Compound  Symmetry  Case  Theory  Density of states within about 0.4 eV of the Fermi energy [states/eV per atom]
Ba<sub>2</sub>Sr<sub>7</sub>  P-3m1, trigonal  neutral interstitial barium (Ba<sub>i</sub>), 36-atom host supercell  DFT-HSE06  1.206